First-principles data

RPBE-D3//r²SCAN+rVV10 run on ZrCp(NMe2)3 adsorbed on Ge(100)-(2×1), with one OH and one H on each dimer, and every OH on the same side of the row, coverage 0.78 × 10¹⁴ cm⁻², molecular state (remark: not checked against measurements; at best metastable, as a reacted form is lower in r2SCAN+rVV10) finished: adsorption energy E_ads (negative = exothermic) = -0.75 eV
HSE06-D3//r²SCAN+rVV10 run on SiMe3(OMe) adsorbed on bare monoclinic HfO2(-111), coverage 0.76 × 10¹⁴ cm⁻², molecular state (remark: not checked against measurements) finished: adsorption energy E_ads (negative = exothermic) = -1.46 eV
rev-vdW-DF2 run on AlCl3 on the Al/Sc-terminated (111) surface of Al3Sc at an initial I coverage of 5.2 atoms nm⁻², cell cross-section 1.16 nm^2 (remark: this method missed its lab check on clean surfaces) finished: E_ads (negative if bound) = -0.98 eV
rev-vdW-DF2 run on Ti(N(CH3)2)2Cl2 adsorbed on Al-terminated γ-TiAl(110) precovered with 17.5 Al per nm², cell cross-section 1.37 nm^2 (remark: this method missed its lab check on clean surfaces) finished: E_ads (negative if bound) = -1.59 eV, E_ads − E_ads(clean surface), positive if weaker = 0.73 eV
optB88-vdW//rev-vdW-DF2 run on Ru(acac)2(CO)2 adsorbed on Ru(10-15) precovered with 5.9 NH per nm², 1.69 nm² cell, acac: acetylacetonate (remark: the same calculation in rev-vdW-DF2 missed its lab check on clean surfaces; the search may have missed a lower arrangement of the layer) finished: E_ads (negative if bound) = -2.38 eV
rev-vdW-DF2 run on Si2H6 adsorbed on Ru/Si-terminated CsCl-type RuSi(110) precovered with 3.1 PF3 per nm², cell cross-section 0.97 nm^2 (remark: this method missed its lab check on clean surfaces; an adsorbate has partly split; it may split as it lands) finished: E_ads (negative if bound) = -2.21 eV, E_ads − E_ads(clean surface), positive if weaker = 0.63 eV
r²SCAN+rVV10//rev-vdW-DF2 run on Al(CH3)2Cl* on Al/Co-terminated CoAl(110) precovered with 6.6 CH3/nm², cell cross-section 0.91 nm^2 (remark: the same calculation in rev-vdW-DF2 missed its lab check on clean surfaces; the layer rearranges into a higher form than its reference, and a lower one may exist; an adsorbed state may be short-lived; the slab's lower magnetic state isn't used) finished: E_ads (negative if bound) = -0.85 eV
r²SCAN+rVV10 run on BF3 adsorbed on the clean AlN(10-10) surface, coverage 1.08 × 10¹⁴ cm⁻², molecular state (remark: not checked against measurements; at best metastable, as a reacted form is lower in r2SCAN+rVV10; a bond of the surface opens) finished: adsorption energy E_ads (negative = exothermic) = -0.56 eV
optB88-vdW//rev-vdW-DF2 run on Al(C2H5)Cl2(ads) on RuAl(110) with Al/Ru termination (remark: the same calculation in rev-vdW-DF2 missed its lab check) finished: E_ads (negative if bound) = -2.35 eV, reaction energy to form it from solid aluminum and gaseous CH4, HCl and H2 = -3.35 eV
rev-vdW-DF2 run on N2 adsorbed on Mo(110) precovered with 3.6 PF3 per nm², 1.12 nm² cell (remark: this method missed its lab check on clean surfaces) finished: E_ads (negative if bound) = -1.55 eV, E_ads − E_ads(clean surface), positive if weaker = 0.05 eV
r²SCAN+rVV10//rev-vdW-DF2 run on H2 adsorbed on the Ir(211) surface with 2.2 preadsorbed Cp ligands per nm², cell cross-section 1.82 nm^2 (remark: the same calculation in rev-vdW-DF2 missed its lab check on clean surfaces; it may split as it lands) finished: E_ads (negative if bound) = -0.13 eV
RPBE//rev-vdW-DF2 run on Mo((CH3)3CN)2(N(CH3)2)2 adsorbed on Si-terminated tetragonal MoSi2(112) precovered with 4.8 H per nm², cell cross-section 1.65 nm^2 (remark: the same calculation in rev-vdW-DF2 missed its lab check on clean surfaces) finished: E_ads (negative if bound) = 0.41 eV, E_ads − E_ads(clean surface), positive if weaker = 0.47 eV
r²SCAN+rVV10 run on CF2 adsorbed on Si(111), with one OH on each top Si atom, coverage 0.87 per nm², intact (remark: not checked against measurements; an idealized termination; at best metastable, as a reacted form is lower in r2SCAN+rVV10) finished: adsorption energy E_ads (negative = exothermic) = -0.46 eV
optB88-vdW//rev-vdW-DF2 run on adsorbed SiH2Cl2 on the silicon-terminated (10-12) surface of NbSi2 already bearing 7.8 CH3O per square nanometer, cell cross-section 1.53 nm^2 (remark: the same calculation in rev-vdW-DF2 missed its lab check on clean surfaces; the surface itself rearranges; an adsorbed state may be short-lived; it may split as it lands) finished: E_ads (negative if bound) = -0.40 eV
optB88-vdW//rev-vdW-DF2 run on atomic F adsorbed on Si-terminated PtSi(011) (axes b < a < c) precovered with 5.7 F per nm², 1.58 nm² cell (remark: the same calculation in rev-vdW-DF2 missed its lab check on clean surfaces; the surface itself rearranges; the layer rearranges into a lower form than its reference) finished: E_ads (negative if bound) = -4.72 eV, E_ads − E_ads(clean surface), positive if weaker = 0.94 eV
optB88-vdW//rev-vdW-DF2 run on Al(CH3)3 adsorbed on Al-terminated Ni2Al3(10-11) (remark: the same calculation in rev-vdW-DF2 missed its lab check; some starts fell apart, so it may be short-lived) finished: E_ads (negative if bound) = -1.18 eV, energy of formation from Al(s), CH4(g) and H2(g) = 0.65 eV
rev-vdW-DF2 run on CH3* on Co/Si-terminated CoSi(100) precovered with 4.3 PF3/nm², cell cross-section 1.17 nm^2 (remark: this method missed its lab check on clean surfaces) finished: E_ads (negative if bound) = -2.37 eV, E_ads − E_ads(clean surface), positive if weaker = -0.07 eV
r²SCAN+rVV10 run on ZrCp(NMe2)3 adsorbed on fluorinated bixbyite In2O3(111), with 3.4 bridging F per nm², coverage 0.56 × 10¹⁴ cm⁻², molecular state (remark: not checked against measurements; a bond of the surface opens) finished: adsorption energy E_ads (negative = exothermic) = -2.76 eV
rev-vdW-DF2 run on Al(N(CH3)2)3 adsorbed on Al-terminated D023-ZrAl3(110) (remark: this method missed its lab check) finished: E_ads (negative if bound) = -2.89 eV, reaction energy to form it from solid aluminum and gaseous CH4, NH3 and H2 = 2.08 eV
optB88-vdW//rev-vdW-DF2 run on CH3Br adsorbate on a Si/Ti-terminated (131) slab of C54-type TiSi2 (bulk axes a < b < c) (remark: the same calculation in rev-vdW-DF2 missed its lab check) finished: E_ads (negative if bound) = -1.03 eV, formation energy E_f with respect to gaseous CH4, HBr and H2 = -0.30 eV
RPBE//rev-vdW-DF2 run on NiCp(NO) adsorbed on Al/Ni-terminated NiAl(110) precovered with 3.0 (Cp) per nm², 1.64 nm² cell (remark: the same calculation in rev-vdW-DF2 missed its lab check on clean surfaces) finished: E_ads (negative if bound) = 0.47 eV
r²SCAN+rVV10 run on iPrOH adsorbed on fluorinated wurtzite ZnO(10-10), with 11.9 F per nm², coverage 0.75 × 10¹⁴ cm⁻², molecular state (remark: not checked against measurements; the surface is metastable, as it has a lower form; a bond of the surface opens) finished: adsorption energy E_ads (negative = exothermic) = -1.23 eV
rev-vdW-DF2 run on WOCl4/Rh(111), clean surface, coverage 1.01 × 10¹⁴ cm⁻², molecular state (remark: the same calculation in r2SCAN+rVV10 missed its lab check; partly dissociated, with a bond stretched by over 18%; at best metastable, as a reacted form is lower in r2SCAN+rVV10) finished: adsorption energy E_ads (negative = exothermic) = -3.18 eV
rev-vdW-DF2//r²SCAN+rVV10 run on SiH3(NiPr2) on GaN(0001), top Ga atoms three-quarters NH2-terminated and one-quarter NH3-terminated, coverage 0.95 × 10¹⁴ cm⁻², molecular state (remark: not checked against measurements; the slab has an unscreened polarization field) finished: adsorption energy E_ads (negative = exothermic) = -0.47 eV
r²SCAN+rVV10 run on hexafluoroacetylacetone (enol) adsorbed on a free monolayer of WS2, coverage 0.72 per nm², intact (remark: not checked against measurements) finished: adsorption energy E_ads (negative = exothermic) = -0.58 eV
rev-vdW-DF2 run on Ni(iPr-dad)2 adsorbed on Ni/Si-terminated NiSi(111) precovered with 3.9 Cl per nm², 1.54 nm² cell, iPr-dad: 1,4-diisopropyl-1,4-diazabutadiene (remark: this method missed its lab check on clean surfaces; includes a transfer of charge that depends on the cell, and is probably overstated; the search may have missed a lower arrangement of the layer) finished: E_ads (negative if bound) = -1.39 eV
r²SCAN+rVV10//rev-vdW-DF2 run on SiH4 adsorbate on tetragonal WSi2(112) (Si termination) precovered with CH3 at 4.8 nm⁻², cell cross-section 1.24 nm^2 (remark: the same calculation in rev-vdW-DF2 missed its lab check on clean surfaces) finished: E_ads (negative if bound) = -0.18 eV, E_ads − E_ads(clean surface), positive if weaker = 0.05 eV
r²SCAN+rVV10//rev-vdW-DF2 run on AlClI2 adsorbed on η2-CuAl(001) terminated by Al and Cu (axes b < c < a) (remark: the same calculation in rev-vdW-DF2 missed its lab check) finished: E_ads (negative if bound) = -2.53 eV, reaction energy to form it from solid aluminum and gaseous HCl, HI and H2 = -5.45 eV
rev-vdW-DF2 run on AlI3 adsorbed on Al-terminated θ-CuAl2(001) precovered with 2.2 Me-amd per nm², 1.83 nm² cell, Me-amd: N,N'-dimethylacetamidinate (remark: this method missed its lab check on clean surfaces; the layer rearranges into a higher form than its reference, and a lower one may exist; the layer has a lower arrangement that the search missed) finished: E_ads (negative if bound) = -2.52 eV
HSE06-D3//r²SCAN+rVV10 run on W(CO)6 on α-cristobalite SiO2 (101) with 4.9 CH3 groups bonded to Si per square nanometre, coverage 0.61 × 10¹⁴ cm⁻², molecular state (remark: not checked against measurements) finished: adsorption energy E_ads (negative = exothermic) = -0.44 eV
optB88-vdW//rev-vdW-DF2 run on SiH3Cl adsorbed on Si-terminated TaSi2(10-12) precovered with 9.2 Cl per nm², 1.53 nm² cell (remark: the same calculation in rev-vdW-DF2 missed its lab check on clean surfaces; the surface itself rearranges; the layer rearranges into a lower form than its reference; may include a further rebuilding of the surface; the layer is metastable) finished: E_ads (negative if bound) = -0.36 eV
r²SCAN+rVV10 run on acetic acid adsorbed on diamond(111), with one H on each top C atom, coverage 1.14 × 10¹⁴ cm⁻², molecular state (remark: not checked against measurements) finished: adsorption energy E_ads (negative = exothermic) = -0.29 eV